Simulation summary

1. ordered Mg₀.₅Hg₀.₅Se (P3m1, #156), ε_[11̄00] = -0.75%, uniaxial: GW (G0W0 from PBE) calculated band gap 0.80 eV
2. ReMoO₆ (P4/mmm, #123), +1% (001) biaxial strain: DFT (LDA) volume 13.3 Å³/atom
3. high quartz (SiO₂): revPBE (remark: doubtful: it includes the strain energy of another functional's geometry) formation energy -2.65 eV/atom; vs experiment: SiO2 (α-tridymite): formation enthalpy = -3.1406 eV/atom (298 K)
4. MgSiAs2O8 (Amm2), +1% uniaxial strain along [010]: DFT-r2SCAN energy relative to the unstrained cell 0.870 meV/atom, uniaxial stress, positive in tension 2.780 GPa
5. rock-salt TaC (Fm-3m): DFT-r2SCAN bulk modulus 340 GPa; vs experiment: bulk modulus = 330 GPa (298 K, isothermal)
6. VAlO₃ (R32, #155), ε_[112̄0] = +2%, uniaxial: revPBE density of states within about 0.2 eV of the Fermi level 0.496 states/eV per atom, spin polarisation near the Fermi level 100 %, largest spin moment on one atom 1.822 μB
7. Cd₃ZnS₂Se₂ (Cmm2, #35): r2SCAN+D3(BJ) formation energy -0.81 eV/atom
8. GeO, sheet: DFT-PBE electron affinity 3.20 eV
9. HfTi₃Nb₂N₆ (P3m1, #156): DFT-PBE density of states within about 0.4 eV of the Fermi level 0.417 states/eV per atom
10. ordered MoSe₁.₂₅Te₀.₇₅ (Pm, #6): r2SCAN+D3(BJ)-ATM shear modulus (Hill average) 30.08 GPa, Young's modulus (Hill average) 72.84 GPa, Poisson's ratio (Hill average) 0.211
11. Ti₃C₂ (R3m, #160), +2% (0001) biaxial strain: DFT-PBE lattice constant a 3.154 Å, lattice constant c 21.83 Å, density 4.439 g/cm³, mean distance to the nearest neighbour 2.116 Å, shortest distance from Ti to its first shell of neighbours 2.076 Å, longest distance from Ti to its first shell of neighbours 2.241 Å
12. ordered Ge₀.₂₅Si₀.₇₅O₂ (C2, #5), +1.2% (001) biaxial strain: DFT-r2SCAN lattice constant a 7.153 Å, lattice constant b 7.148 Å, lattice constant c 6.945 Å, density 2.665 g/cm³, mean distance to the nearest neighbour 1.626 Å, shortest distance from O to its first shell of neighbours 1.611 Å